{"formula": "KNa5Bi2", "sg": "R-3m, no. 166", "xc": "derived from the RPA on formation and cohesion (on PBEsol's orbitals)", "formation energy per Na atom by the RPA [eV]": -0.77}